Relaxed structures from a DFT study of COOH adsorbed on Mo(110) precovered with 10.7 CO per nm²

They can include metastable forms and reference structures, such as a clean host or a free molecule. Learned potentials proposed many of the starting structures, and made any amorphous part.

A slab (C13HMo64O14), relaxed in rev-vdW-DF2 with the first 32 atoms held:
92
Lattice="10.9074 0 0 -3.6358 10.2836 0 0 0 22.5" pbc="T T F"
Mo 0 0 6
Mo 2.727 0 6
Mo 5.454 0 6
Mo 8.181 0 6
Mo -0.909 2.571 6
Mo 1.818 2.571 6
Mo 4.545 2.571 6
Mo 7.272 2.571 6
Mo -1.818 5.142 6
Mo 0.909 5.142 6
Mo 3.636 5.142 6
Mo 6.363 5.142 6
Mo -2.727 7.713 6
Mo 0 7.713 6
Mo 2.727 7.713 6
Mo 5.454 7.713 6
Mo 0.909 1.285 8.226
Mo 3.636 1.285 8.226
Mo 6.363 1.285 8.226
Mo 9.089 1.285 8.226
Mo 0 3.856 8.226
Mo 2.727 3.856 8.226
Mo 5.454 3.856 8.226
Mo 8.181 3.856 8.226
Mo -0.909 6.427 8.226
Mo 1.818 6.427 8.226
Mo 4.545 6.427 8.226
Mo 7.272 6.427 8.226
Mo -1.818 8.998 8.226
Mo 0.909 8.998 8.226
Mo 3.636 8.998 8.226
Mo 6.363 8.998 8.226
Mo 5.443 0.032 10.429
Mo 0.006 7.725 10.437
Mo 2.739 7.743 10.438
Mo 5.457 7.681 10.438
Mo 8.179 7.701 10.436
Mo -0.91 10.28 10.438
Mo 4.532 10.261 10.447
Mo 7.263 10.266 10.418
Mo -0.904 2.564 10.504
Mo 1.816 2.577 10.47
Mo 4.552 2.569 10.45
Mo 7.283 2.59 10.484
Mo 3.629 5.12 10.476
Mo 6.356 5.136 10.458
Mo 9.09 5.124 10.477
Mo 0.901 5.151 10.452
Mo 2.689 3.837 12.637
Mo 0.897 8.986 12.649
Mo 3.615 9.001 12.589
Mo 6.392 9.013 12.645
Mo 0.972 1.313 12.687
Mo 3.647 1.306 12.673
Mo 6.348 1.251 12.695
Mo 9.139 1.289 12.71
Mo -0.015 3.834 12.677
Mo 8.192 3.907 12.679
Mo -0.917 6.445 12.659
Mo 1.774 6.387 12.684
Mo 7.289 6.419 12.679
Mo 4.524 6.453 12.691
Mo -1.782 9.025 12.69
Mo 5.455 3.863 12.786
C 1.382 2.328 14.4
O 9.53 3.717 14.374
C 4.289 4.434 14.389
C 1.083 5.647 14.443
C 3.665 7.208 14.371
C 6.762 0.485 14.511
C 9.389 2.396 14.544
C 6.468 3.36 14.484
C 6.488 6.697 14.536
C 5.883 9.566 14.482
C -1.633 6.705 14.55
C -2.168 9.657 14.59
C 4.049 1.29 14.684
C 0.79 8.619 14.663
O 1.505 2.663 15.516
O 3.924 4.537 15.497
O 3.437 7.489 15.482
O 6.865 0.237 15.644
O 6.77 3.284 15.608
O 0.905 5.39 15.568
O 5.753 9.708 15.643
O -1.769 6.745 15.701
O 6.274 6.733 15.677
O -2.248 9.84 15.732
O 4.144 1.343 15.831
O 9.402 2.098 15.811
O 0.735 8.498 15.807
H 9.295 1.121 15.962

A slab (C13HMo64O14), relaxed in rev-vdW-DF2 with the first 32 atoms held:
92
Lattice="10.9074 0 0 -3.6358 10.2836 0 0 0 22.5" pbc="T T F"
Mo 0 0 6
Mo 2.727 0 6
Mo 5.454 0 6
Mo 8.181 0 6
Mo -0.909 2.571 6
Mo 1.818 2.571 6
Mo 4.545 2.571 6
Mo 7.272 2.571 6
Mo -1.818 5.142 6
Mo 0.909 5.142 6
Mo 3.636 5.142 6
Mo 6.363 5.142 6
Mo -2.727 7.713 6
Mo 0 7.713 6
Mo 2.727 7.713 6
Mo 5.454 7.713 6
Mo 0.909 1.285 8.226
Mo 3.636 1.285 8.226
Mo 6.363 1.285 8.226
Mo 9.089 1.285 8.226
Mo 0 3.856 8.226
Mo 2.727 3.856 8.226
Mo 5.454 3.856 8.226
Mo 8.181 3.856 8.226
Mo -0.909 6.427 8.226
Mo 1.818 6.427 8.226
Mo 4.545 6.427 8.226
Mo 7.272 6.427 8.226
Mo -1.818 8.998 8.226
Mo 0.909 8.998 8.226
Mo 3.636 8.998 8.226
Mo 6.363 8.998 8.226
Mo 5.437 0.026 10.43
Mo 3.653 5.154 10.433
Mo 0.007 7.716 10.439
Mo 2.737 7.739 10.441
Mo 5.469 7.699 10.436
Mo 8.18 7.701 10.434
Mo -0.901 10.273 10.437
Mo 4.53 10.259 10.447
Mo 0.016 0.012 10.468
Mo 1.813 2.565 10.466
Mo 4.542 2.569 10.458
Mo 7.275 2.588 10.484
Mo 9.993 2.571 10.492
Mo 0.909 5.141 10.463
Mo 6.357 5.136 10.453
Mo 9.088 5.121 10.476
Mo 0.93 1.27 12.637
Mo 0.905 8.98 12.646
Mo 3.62 9.002 12.59
Mo 6.338 1.248 12.695
Mo 3.638 1.285 12.685
Mo 9.122 1.301 12.712
Mo -0.037 3.805 12.674
Mo 2.673 3.798 12.683
Mo 8.186 3.899 12.677
Mo -0.916 6.441 12.666
Mo 1.779 6.377 12.693
Mo 4.517 6.44 12.682
Mo 7.286 6.417 12.678
Mo -1.772 9.013 12.692
Mo 6.387 9 12.652
Mo 5.451 3.865 12.772
C 1.756 2.896 14.274
O 9.524 3.733 14.376
C 4.248 4.428 14.403
C 3.694 7.219 14.369
C 6.82 0.525 14.512
C 9.437 2.404 14.539
C 6.471 3.396 14.478
C 1.116 5.772 14.518
C 6.506 6.667 14.546
C 5.91 9.539 14.501
C -1.615 6.774 14.551
C -2.122 9.726 14.56
C 4.069 1.279 14.692
C 0.84 8.676 14.674
O 1.443 2.619 15.379
O 4.011 4.558 15.543
O 3.48 7.518 15.479
O 6.942 0.297 15.648
O 6.784 3.323 15.599
O 0.934 5.524 15.639
O 6.292 6.691 15.686
O -1.751 6.846 15.7
O 5.802 9.689 15.662
O -2.209 9.983 15.689
O 4.169 1.344 15.838
O 9.501 2.096 15.803
O 0.799 8.581 15.821
H 9.419 1.118 15.953

A slab (C13HMo64O14), relaxed in rev-vdW-DF2 with the first 32 atoms held:
92
Lattice="10.9074 0 0 -3.6358 10.2836 0 0 0 22.5" pbc="T T F"
Mo 0 0 6
Mo 2.727 0 6
Mo 5.454 0 6
Mo 8.181 0 6
Mo -0.909 2.571 6
Mo 1.818 2.571 6
Mo 4.545 2.571 6
Mo 7.272 2.571 6
Mo -1.818 5.142 6
Mo 0.909 5.142 6
Mo 3.636 5.142 6
Mo 6.363 5.142 6
Mo -2.727 7.713 6
Mo 0 7.713 6
Mo 2.727 7.713 6
Mo 5.454 7.713 6
Mo 0.909 1.285 8.226
Mo 3.636 1.285 8.226
Mo 6.363 1.285 8.226
Mo 9.089 1.285 8.226
Mo 0 3.856 8.226
Mo 2.727 3.856 8.226
Mo 5.454 3.856 8.226
Mo 8.181 3.856 8.226
Mo -0.909 6.427 8.226
Mo 1.818 6.427 8.226
Mo 4.545 6.427 8.226
Mo 7.272 6.427 8.226
Mo -1.818 8.998 8.226
Mo 0.909 8.998 8.226
Mo 3.636 8.998 8.226
Mo 6.363 8.998 8.226
Mo 3.642 5.114 10.441
Mo 6.363 5.139 10.431
Mo -1.812 5.157 10.443
Mo 0.923 5.167 10.442
Mo -2.726 7.713 10.449
Mo -0.015 7.747 10.429
Mo 2.712 7.686 10.441
Mo 5.447 7.691 10.421
Mo 7.266 10.273 10.446
Mo 2.722 0.012 10.454
Mo 5.466 0.015 10.471
Mo -0.905 2.571 10.466
Mo 1.818 2.561 10.466
Mo 4.539 2.576 10.457
Mo 7.271 2.555 10.474
Mo 4.553 10.271 10.502
Mo 1.799 6.418 12.586
Mo 0.925 1.32 12.712
Mo 3.663 1.274 12.713
Mo 6.367 1.327 12.668
Mo 9.09 1.265 12.681
Mo -0.039 3.833 12.695
Mo 5.45 3.824 12.687
Mo 2.716 3.895 12.698
Mo 8.159 3.868 12.66
Mo -0.926 6.402 12.66
Mo 4.572 6.457 12.655
Mo 7.292 6.452 12.696
Mo -1.826 9.016 12.679
Mo 0.889 8.967 12.684
Mo 3.681 8.996 12.677
Mo 6.425 9.039 12.7
O 7.687 1.132 14.391
C -0.784 2.972 14.387
C 1.853 4.519 14.431
C 4.527 0.769 14.478
C 1.834 1.498 14.549
C 4.558 3.807 14.527
C 7.354 4.115 14.521
C 1.357 8.126 14.462
C 6.736 9.927 14.499
C 3.877 10.096 14.489
C -0.994 5.918 14.645
C 4.131 6.757 14.615
C 6.972 7.041 14.624
C -1.396 8.824 14.672
O 9.919 2.722 15.515
O 1.614 4.75 15.549
O 4.836 0.674 15.6
O 1.473 7.829 15.582
O 6.779 10.192 15.637
O 1.994 1.62 15.694
O 4.37 3.746 15.674
O 7.213 4.142 15.674
O 3.811 9.644 15.718
O -1.05 5.757 15.787
O 3.987 6.793 15.76
O 6.919 7.196 15.77
O -1.293 8.807 15.821
H 7.583 0.093 16.365

A slab (C13HMo64O14), relaxed in rev-vdW-DF2 with the first 32 atoms held:
92
Lattice="10.9074 0 0 -3.6358 10.2836 0 0 0 22.5" pbc="T T F"
Mo 0 0 6
Mo 2.727 0 6
Mo 5.454 0 6
Mo 8.181 0 6
Mo -0.909 2.571 6
Mo 1.818 2.571 6
Mo 4.545 2.571 6
Mo 7.272 2.571 6
Mo -1.818 5.142 6
Mo 0.909 5.142 6
Mo 3.636 5.142 6
Mo 6.363 5.142 6
Mo -2.727 7.713 6
Mo 0 7.713 6
Mo 2.727 7.713 6
Mo 5.454 7.713 6
Mo 0.909 1.285 8.226
Mo 3.636 1.285 8.226
Mo 6.363 1.285 8.226
Mo 9.089 1.285 8.226
Mo 0 3.856 8.226
Mo 2.727 3.856 8.226
Mo 5.454 3.856 8.226
Mo 8.181 3.856 8.226
Mo -0.909 6.427 8.226
Mo 1.818 6.427 8.226
Mo 4.545 6.427 8.226
Mo 7.272 6.427 8.226
Mo -1.818 8.998 8.226
Mo 0.909 8.998 8.226
Mo 3.636 8.998 8.226
Mo 6.363 8.998 8.226
Mo 0.01 0.05 10.413
Mo 4.571 2.545 10.437
Mo 9.988 2.59 10.444
Mo 0.886 5.161 10.409
Mo 1.83 2.584 10.472
Mo 7.283 2.56 10.454
Mo -1.811 5.143 10.451
Mo 3.62 5.124 10.477
Mo 6.378 5.151 10.476
Mo -2.726 7.723 10.507
Mo 0.011 7.698 10.456
Mo 2.722 7.71 10.452
Mo 5.431 7.692 10.463
Mo -0.897 10.258 10.459
Mo 1.829 10.271 10.454
Mo 4.559 10.281 10.455
Mo 0.907 1.303 12.593
Mo 5.437 3.805 12.647
Mo 2.696 3.866 12.597
Mo -1.831 9.014 12.621
Mo 6.387 1.248 12.702
Mo 3.629 1.257 12.667
Mo 9.094 1.261 12.716
Mo -0.033 3.826 12.683
Mo 8.18 3.835 12.691
Mo 1.842 6.42 12.713
Mo 7.248 6.361 12.672
Mo 4.556 6.469 12.662
Mo 0.913 8.994 12.683
Mo 3.621 8.992 12.714
Mo 6.368 9.034 12.713
Mo -0.92 6.45 12.762
C -3.564 10.139 14.192
C -2.044 7.133 14.339
C 2.743 1.875 14.369
C 4.571 4.257 14.408
O 5.881 6.666 14.366
C 5.601 1.747 14.507
C 0.137 6.039 14.505
C 2.732 6.597 14.515
C 5.748 7.998 14.456
C 0.067 9.388 14.488
C -0.106 3.234 14.628
C 7.596 4.289 14.588
C 2.953 9.426 14.582
C 8.472 1.457 14.652
O 0.351 0.057 15.329
O -2.377 7.377 15.439
O 2.471 2.109 15.48
O 4.289 4.377 15.53
O 3.026 6.69 15.639
O -0.248 9.469 15.605
O 5.414 1.841 15.652
O 7.419 4.471 15.719
O 0.273 5.947 15.66
O 5.505 8.437 15.673
O 2.785 9.509 15.727
O 8.329 1.474 15.797
O -0.145 3.03 15.764
H 5.389 7.681 16.295

A slab (C13HMo64O14), relaxed in rev-vdW-DF2 with the first 32 atoms held:
92
Lattice="10.9074 0 0 -3.6358 10.2836 0 0 0 22.5" pbc="T T F"
Mo 0 0 6
Mo 2.727 0 6
Mo 5.454 0 6
Mo 8.181 0 6
Mo -0.909 2.571 6
Mo 1.818 2.571 6
Mo 4.545 2.571 6
Mo 7.272 2.571 6
Mo -1.818 5.142 6
Mo 0.909 5.142 6
Mo 3.636 5.142 6
Mo 6.363 5.142 6
Mo -2.727 7.713 6
Mo 0 7.713 6
Mo 2.727 7.713 6
Mo 5.454 7.713 6
Mo 0.909 1.285 8.226
Mo 3.636 1.285 8.226
Mo 6.363 1.285 8.226
Mo 9.089 1.285 8.226
Mo 0 3.856 8.226
Mo 2.727 3.856 8.226
Mo 5.454 3.856 8.226
Mo 8.181 3.856 8.226
Mo -0.909 6.427 8.226
Mo 1.818 6.427 8.226
Mo 4.545 6.427 8.226
Mo 7.272 6.427 8.226
Mo -1.818 8.998 8.226
Mo 0.909 8.998 8.226
Mo 3.636 8.998 8.226
Mo 6.363 8.998 8.226
Mo 9.993 2.572 10.431
Mo -1.817 5.144 10.448
Mo 0.889 5.156 10.439
Mo -2.702 7.696 10.441
Mo -0.002 7.712 10.448
Mo 2.724 7.717 10.433
Mo 2.732 0.001 10.452
Mo 5.45 0.02 10.457
Mo 8.159 0.015 10.471
Mo 1.833 2.583 10.466
Mo 4.569 2.554 10.478
Mo 7.252 2.567 10.456
Mo 3.629 5.124 10.466
Mo 6.364 5.138 10.452
Mo 5.475 7.718 10.462
Mo 7.273 10.262 10.462
Mo 9.058 1.308 12.601
Mo 2.702 3.875 12.605
Mo 3.606 9.022 12.602
Mo 6.38 8.986 12.585
Mo 0.893 1.293 12.679
Mo 3.619 1.286 12.711
Mo 8.18 3.844 12.665
Mo 0.013 3.854 12.69
Mo 5.449 3.872 12.711
Mo -0.904 6.424 12.702
Mo 1.827 6.423 12.69
Mo 4.534 6.44 12.679
Mo 7.279 6.431 12.688
Mo -1.819 8.991 12.688
Mo 0.919 9.005 12.669
Mo 6.372 1.28 12.846
O 5.11 9.884 14.091
C -0.189 1.765 14.324
C 3.731 7.3 14.326
C 7.646 0.378 14.379
C 2.674 1.956 14.389
C 4.513 4.543 14.393
C -1.652 6.942 14.516
C 6.468 6.98 14.463
C -2.622 9.563 14.46
C 5.467 1.923 14.559
C 7.564 4.16 14.587
C -0.414 4.399 14.601
C 1.158 6.697 14.59
C 0.388 9.508 14.575
O -0.617 1.754 15.419
O 3.602 7.707 15.422
O 2.426 2.25 15.495
O 4.158 4.68 15.5
O 6.283 7.207 15.591
O -2.905 9.66 15.586
O 7.469 0.502 15.683
O 5.239 2.083 15.688
O 7.375 4.243 15.727
O -0.533 4.5 15.747
O 1.022 6.791 15.736
O -1.81 7.053 15.664
O 0.24 9.665 15.714
H 8.164 0.01 16.177
